When MgBeH4 (No. 88) is calculated with r²SCAN, the formation energy is -0.13 eV per atom.

We ran r2SCAN+U on NaTi3RuV2O14 (Cm) and found that its formation energy is -2.39 eV per atom.

When Ba2SnGeO6 (P212121) is calculated with r²SCAN, the formation energy is -2.44 eV per atom.

We ran r²SCAN on Hf5Ti2B2 (No. 187) and found that its formation energy is -0.33 eV per atom.

When HgReO3 (No. 51) (no spin) is calculated with r2SCAN+rVV10, the formation energy is -1.40 eV per atom.

We ran r²SCAN on Ba2V2Se5 (No. 2) and found that its formation energy is -1.56 eV per atom.

When Cu2Ni5O8 (No. 128) is calculated with r2SCAN+U, the formation energy is -1.02 eV per atom.

When Mo9Ge (No. 12) is calculated with r²SCAN, the formation energy is -0.01 eV per atom.